r²SCAN predicts that Cu substituting for Al at the metastable form of the coincidence interface of Al-terminated θ-CuAl2(001) with N-terminated WC-type TaN(0001) (single antisite per 1.08 nm², domain-matched 3:15 in surface cells, rotated 15°, residual strain of 0.1% and -3.7% in the TaN) (remark: this method missed its lab check; an idealized interface, with no sites tried inside the TaN; the clean interface may be only metastable; a lower structure may exist; the fracture surfaces are metastable; a lower, rearranged form isn't counted; the conductor would break within itself first) has a Rice-Wang change in the work of separation per antisite atom (negative if embrittling) (antisite atom on the CuAl2 fracture surface) of 0.12 eV and a change in the work of separation per area (antisite atom on the CuAl2 fracture surface) of 0.02 J/m².
LDA on r²SCAN+rVV10 geometries predicts that Y in place of Hf paired with a vacancy of O at the 180° domain wall on (100) in polar orthorhombic (Pca21) HfO2 (with the tetragonal pattern kept and the polar layers in register, charge +1, defect at (0, 0, 0) and (0.25, -0.25, -0.25) of the non-polar parent's cell, 3-fold O site, one defect per 51 Å² of wall) (remark: not checked against measurements; the wall slides freely from some places; the fixed cell favours places midway through a step; the wall is held partway through a step, so it depends on the defects' spacing; uncorrected for its images' field, which can attract the wall) has a binding energy to the wall (positive if they attract) of 0.474 eV.
RPBE gives an O vacancy near the interface of amorphous SiO2 on amorphous InGaZnO4 (2.2 Å into the amorphous InGaZnO4 from interface 2, total charge 0, reaction: the O vacancy + H2 → 2 H on its cations) (remark: one path at one site in one model; an end point may not be fully relaxed; not checked against measurements) a forward barrier of 1.05 eV.
rev-vdW-DF2 predicts that O_ad on Pt(111) has a net Bader charge on the adsorbate of -0.70 e, a work function change on adsorption (one adsorbate per 1.29 nm²) of 0.02 eV and a highest harmonic wavenumber of the adsorbate of 410 cm-1.
scalar-relativistic MP2 predicts that an isolated Sr⁰–Ru⁰ atom pair (lowest-lying state found, measured from the free-atom dissociation limit) (remark: not checked against measurements; less sure, as one determinant describes the pair poorly) has an interaction energy (2.2 Å apart) of -1.036 eV.
transition-state theory on r²SCAN+rVV10 gives the reaction B-N + H2 → B-H + H-N of one molecule with one B-N bond in a-SiBCN containing 8 at.% H (Si28B24N54C8H10 cell) (for a typical B–N bond of 1.46 Å, with 2 N and 1 C neighbors on the attacked B and 2 B and 1 Si on the leaving N, whose other bonds make angles of 113° and 137° with this bond) (remark: not checked against measurements; the glass is a bond-switching model; other bonds change too; this glass's gap and easiest reactions may be those of defects; no tunnelling or back reaction) a log10 of the rate constant in s⁻¹ (once the molecule is beside the bond, 400 °C) of -5.5, a log10 of the rate per bond in s⁻¹ (in equilibrium with the gas at 1 bar, 400 °C) of -7.9, a log10 of the rate constant in s⁻¹ (once the molecule is beside the bond, 900 °C) of 0.7 and a log10 of the rate per bond in s⁻¹ (in equilibrium with the gas at 1 bar, 900 °C) of -1.9.
LAK on r²SCAN geometries predicts that a Ga atom (bonded to 4 O; 3.47 Å from the defect) at interstitial H (charge -1; as H on metal; nearest metals Ga at 1.7 Å, In at 2.1 Å, In at 2.4 Å, Zn at 2.8 Å and In at 3.0 Å) in amorphous 1:2:1 indium-gallium-zinc oxide (remark: such values missed their lab check; a learned potential made the glass; usually not the lowest form at this charge; includes a lasting rearrangement of the glass) has a quadrupole coupling C_Q of ⁷¹Ga of 18.5 MHz.
PBE0-D3(BJ) predicts that the gas-phase reaction AlH2(hfac) → AlH(hfac) + H (hfac: hexafluoroacetylacetonate) (remark: not checked against measurements) has a reaction enthalpy at 298 K of 256.4 kJ/mol and a reaction entropy at 298 K and 1 bar of 106 J/(mol K).
r²SCAN predicts that La3Al11 [Immm] (r2SCAN structure, axes a < b < c) has a mean Fermi velocity of 6.57 ×10⁵ m/s.
r²SCAN+rVV10 gives wurtzite Al0.67Sc0.33N with Ga on 16.7% of the cation sites ((0001) film at -1% biaxial strain, one quasi-random Al24Sc16Ga8N48 cell, uniform polarization reversal through the layered hexagonal structure) (remark: this method missed its lab check; real films switch at far lower fields) an intrinsic coercive field from the path's steepest slope (forward) of 27.5 MV/cm and an intrinsic coercive field from the path's steepest slope (backward) of 27.6 MV/cm.
HSE06//r²SCAN+rVV10 predicts that the reaction O(surface) + F2(g) → 2 F(surface) + 1/2 O2(g) on initially clean anatase TiO2(101) after substitution of 5.2 O atoms per nm², each by 2 F (lateral cell area of 1.16 nm²) (remark: not checked against measurements) has a mean reaction energy (from zero up to this coverage) of -4.50 eV.
HSE06 (relaxed in HSE06) gives an O vacancy holding one H in amorphous In-Zn oxide (In:Zn = 5:1) (at EF = E_CBM, against ½O2 and ½H2) (remark: a learned potential made the glass; not checked against measurements) a standard deviation over sites of the formation energy (charge +1) of 0.31 eV.